formula & case & functional & remark & theoretical energy gap of the pure host crystal [eV] \\
\hline
cerium-doped cubic SrTiO$_3$ (space group Pm-3m), 3.7% Ti-site substitution, 6.2×10²⁰ cm⁻³ & periodic array of neutral dopants, at the undoped r2SCAN lattice, no spin-orbit coupling & TASK on r2SCAN geometries & not checked against measurements & 2.708 \\
BAs (space group F-43m) doped with Be to 2.3×10²¹ cm⁻³ (6.25% substitution of B) & periodic array of neutral dopants, at the undoped r2SCAN lattice, no spin-orbit coupling & LAK on r2SCAN geometries & not checked against measurements & 1.714 \\